We ran r2SCAN+rVV10 on the band of the Si-O stretch of OH bonded to Si (mixed with the bend of OH bonded to Si; motion of the slab's own bonds; the lower in wavenumber of 2 such; one mode per cell) at the reacting site after the step O-H* + HfCl4 → O-HfCl3* + HCl on α-quartz SiO2(0001) with 9.7 geminal silanols per nm² (1.4 nm² cell) (remark: the product may have lower forms) and found that its mean bond length ⟨r⟩ of the stretching bonds is 1.636 Å and its bond-projected interatomic force constant in Cartesian coordinates is 24.9 eV/Å².